amorphous InGaZnO4 with a low mass density of 5.24 g cm⁻³, In atom (bonded to 5 O; 3.37 Å from the defect) at an O vacancy holding two H (charge +2; as one H on metal and a hydroxyl; the missing O was bonded to 2 In and 2 Zn; nearest metals In at 2.0 Å, In at 2.2 Å, Zn at 2.2 Å, Zn at 2.3 Å and Ga at 3.4 Å) by LAK on r²SCAN geometries (remark: such values missed their lab check, which had only other elements; a learned potential made the glass) -> nuclear quadrupole interaction constant C_Q(¹¹⁵In) -227 MHz
hexagonal ruthenium (P63/mmc), (0001) cleavage through a layer of interstitial H, 3.95 H atoms/nm² (1 per 4 primitive surface cells), charge-neutral supercell, cleaved between atomic layers 2.13 Å apart by r²SCAN -> decohesion energy without relaxation at a separation of 2.2 Å beyond the equilibrium interplanar spacing 4.836 J/m², unrelaxed W_sep at large separation 5.243 J/m²
α-quartz SiO2 (P3221), Al on Si's site next to C on Si's site, charge 0, C1 symmetry, local vibrational mode: the highest of 2, mainly a stretch of O-C by r²SCAN (remark: its lab check passed, but had no case like this) -> Δω_harm (¹²C→¹³C at defect C) -42.2 1/cm, ¹⁶O → ¹⁸O isotope shift of the harmonic frequency for an O atom 1.24 Å from the defect C atom -26.4 1/cm
amorphous HfO2 with 6.7 OH per 100 Å² of surface, reaction O-H* + HfCp(NMe2)3 → O-Hf(C5H5)(NMe2)2* + HNMe2 (HfCp(NMe2)3 = (cyclopentadienyl)tris(dimethylamido)hafnium) at a full inhibitor layer of acetic acid (bound by AcOH + OH* → C2H3O2* + H2O; 6.7 per nm²), less one molecule per cell,, lateral cell area: 1.19 nm² by r²SCAN+rVV10 (remark: not checked against measurements; a surface atom is drawn up, over an unknown barrier; one patch of a glass that a learned potential made; other bonds change too; the separated products may be too high) -> reaction energy from the separated reactants to the separated products -0.15 eV
beta-Si3N4 (P63/m), La on Si's site, charge -1, La relaxed off the site, like an interstitial beside a vacancy, no free-carrier scattering, 1e20 defects/cm³, averaged over directions by PBEsol (partly with r²SCAN force constants) + T-matrix and Boltzmann transport (remark: the same calculation in r2SCAN missed its lab check on dopants that give free carriers; the defect's scattering is probably a little low; this method makes the pure crystal's conductivity far too high) -> increase in thermal resistivity at 300 K 15 m K/kW
gold, Cd_{Au} by GGA-PBEsol (remark: this method missed its lab check) -> Ω_rel 1.8 Å^3, slope of the defect formation energy versus biaxial strain in the (111) plane (tensile positive) -12 meV/%, strain coefficient of the formation energy for uniaxial stress along [100], tension positive -1 meV/%